Simulation summary

tetragonal Ta₂NbVO₁₀ [P4̄m2] by PBEsol+U (remark: doubtful: it includes the strain energy of another functional's geometry) => mixing enthalpy with respect to P4/n TaVO₅ and P4/n TaNbO₅ 10.21 meV/atom